W substituting for Bi in PtBiSe in P213 (1 in 8) was studied in r²SCAN, where its near-Fermi-level density of states (DOS, window half-width ≈ 0.4 eV) equals 0.415 states/eV per atom.